aqueous-phase scission of the titanium–oxygen bond in Ti(OH)3-OTi(OH)3 (a molecular model for TiO2) by the Cl⁻ ion (3 additional explicit water molecules, 1 M etchant, pathway in which the metal first binds the incoming group) was studied in r2SCAN-D4/SMD//B3LYP-D4 (remark: this method missed its lab check; the metal has fewer neighbors than in many solids, so may react far more easily than its film; the metal may hold too few waters; ωB97M-V's barriers on metals are below measured ones; forms with a further bridge, which can be much lower, were left out), where its overall free-energy barrier ΔG‡ (25 °C, largest climb from the reactants or any earlier minimum) equals 62.4 kJ mol⁻¹ and its log₁₀(k_TST/s⁻¹) per bond (25 °C, [etchant] = 1 M) equals 1.9.
the intermediate in the aqueous cleavage of the Si-Si bond of SiH-Si at a corner of a ten-atom cage cut from silicon and capped with H, as on a (111) face (a cluster model of silicon) by HF2⁻ (3 further explicit waters, etchant at 1 mol/L, associative path; at this point: adduct) was studied in ωB97M-V/SMD//B3LYP-D4, where its WBI of the Si–Si bond to the leaving group equals 0.96, its IAO charge on the central Si atom equals 0.39 e, its charge of the departing Si atom in the intrinsic atomic orbital basis equals 0.20 e and its WBI(Si–F, new bond) equals 0.27.
Within r²SCAN, F_i diffusion in wurtzite beryllium monoxide (path: the lowest for long-range travel within one plane, charge -1) (remark: a rival form or path lies close; not checked against measurements) is found to have a ΔVm (> 0 if the migration barrier rises under compression) of 1.7 Å3, a strain derivative of the migration barrier for biaxial strain in the (001) plane (tensile positive) of 83 meV/%, a (∂Em/∂ε)_min over orientations, uniaxial stress along [100], tension positive of 31 meV/% and a maximum strain derivative of the migration barrier over orientations, uniaxial stress along [100] (tensile strain positive) of 33 meV/%.
Within r2SCAN + a Boltzmann size-effect model, MnP-type NiSi in Pnma ((011) top surface, current in that plane and perpendicular to [100], single crystal with fully diffuse surfaces) (remark: not checked against measurements; its bulk resistivity comes from a calculation that missed its lab check) is found to have a ρ_film (5 nm, 295 K) of 26.0 micro-ohm cm, a ρ_film (10 nm, 295 K) of 18.0 micro-ohm cm and a ρ_film (20 nm, 295 K) of 13.6 micro-ohm cm.
Within r²SCAN, the junction of (0001)-oriented hcp osmium with (110)-oriented bcc tungsten (from bottom to top, interface supercell of 15:14 surface cells, strain no more than 1%, close-packed rows 11° off those of the crystal before) (remark: an idealized interface) is found to have an interface distance d_int between the bottom Os and top W slabs of 2.32 Å and a shortest Os–W distance across the interface between the lower Os and upper W slabs of 2.50 Å.
Within rev-vdW-DF2, Ti(NH3)Br4 adsorbed on TiN(100) exposing both N and Ti atoms is found to have a q_Bader(ads) of -0.80 e, a ΔΦ upon adsorption (1 adsorbate per 1.07 nm²) of 0.24 eV and a maximum harmonic vibrational wavenumber of the adsorbate of 3466 cm^-1.
Within binary-encounter-Bethe (BEB) theory on Hartree-Fock orbitals with an ωB97M-V threshold, gaseous Mo(NtBu)Me (name: (tert-butylimido)(methyl)molybdenum) (remark: not checked against measurements; Hartree-Fock's electronic state may differ from DFT's) is found to have a maximum total ionisation cross section by electron impact of 20.6 Å² and an electron energy at the peak of the ionisation cross section of 74 eV.
the reaction COH* → OH* + C* on N-terminated ε-TaN(10-11) was studied in RPBE//rev-vdW-DF2 (remark: not checked against measurements), where its reaction energy relative to isolated adsorbed species, without coadsorbate interactions equals -1.12 eV.
Within LAK + a wind-force scattering model, the exchange of a host Si atom with a neighboring Si vacancy in PdSi (palladium monosilicide) in Pnma (jump vector (-0.5, 0, 0.36) in fractional coordinates, jump length 3.54 Å) (remark: the same calculation in r2SCAN missed its lab check; its sign is often wrong in transition metals) is found to have an electron-wind parameter K = ρZ_wind for I ∥ jump vector, counted negative when the wind drives the atom along the electron flow of -125 micro-ohm cm.
the gas-phase reaction RhCp(C2H4)2 + H2 → RhH(C2H4)2 + CpH was studied in PBE0-D3(BJ), where its imaginary frequency of the transition state (absolute value) equals 1099 cm^-1, its length of the cleaving H-H bond at the saddle point equals 1.205 Å, its RTS(Rh-C) for bond breaking equals 2.710 Å, its d(C-H) of the forming bond in the transition state equals 1.444 Å and its d(Rh-H) of the forming bond in the transition state equals 1.613 Å.
adsorbed GeH4 on β-Si3N4(0001) with surface densities of 6.0 nm⁻² OH and 6.0 nm⁻² NH (undissociated, 0.67 molecules/nm²) was studied in r2SCAN+rVV10 (remark: not checked against measurements; the surface is metastable, as it has a lower form), where its ΔE_ads (negative means binding) equals -0.27 eV.
the gas-phase DEA reaction SnOI + e⁻ → SnI + O⁻ was studied in PBE0-D3(BJ)//ωB97X-D3(BJ) (remark: not checked against measurements), where its 0 K thermochemical limit for the reaction equals 1.95 eV.
The band of the bend of SiH bonded to three Si (6 modes per cell) at the reacting site after the step Si-H* + SiCl4 → Si-SiCl3* + HCl on H–Si(100)(2×1) with one Si–H bond per dimer atom (lateral cell size 1.2 nm²) was studied in GGA-PBEsol (remark: the product may have lower forms), where its intensity-weighted centroid of the harmonic frequencies equals 582 cm^-1.
the gas-phase reaction ReCp(CO)2(thf) → ReCp(CO)(thf) + CO (thf: tetrahydrofuran) was studied in ωB97M-V//PBE0-D3(BJ) (remark: not checked against measurements), where its bond strength as the dissociation enthalpy at T = 298 K equals 241.8 kJ mol⁻¹, its reaction free energy at 298 K and 1 bar equals 195 kJ mol⁻¹, its reaction free energy at 500 K and 1 bar equals 162 kJ mol⁻¹ and its reaction free energy at 700 K and 1 bar equals 129 kJ mol⁻¹.
Within rev-vdW-DF2, AlH(CH3) adsorbed on the mixed aluminum/scandium-terminated (111) face of Al3Sc already carrying 16.4 aluminum adatoms per square nanometer (simulation cell of 1.16 nm² in the surface plane) (remark: the surface itself rearranges; an adsorbed state may be short-lived) is found to have an adsorbate-induced work function change of -0.05 eV and a maximum harmonic vibrational wavenumber of the adsorbate of 3012 cm^-1.
Within LDA on r2SCAN+rVV10 geometries, Sc_Al–O_N pair at the 180° (21-30) domain wall in wurtzite AlN (IDB* model, kink interval 2½ cells, step mechanism: kink motion, charge: +1, sites: (0.333, 0.667, 0) and (-0.333, 0.333, 0) in nonpolar parent cell coordinates, wall area per defect: 123 Å²) (remark: not checked against measurements; uncorrected for its images' field, which can attract the wall) is found to have a largest overall uphill energy for the domain wall to get past the defect, easier of the two directions of 1.675 eV and a largest overall uphill energy for the domain wall to get past the defect, harder of the two directions of 1.724 eV.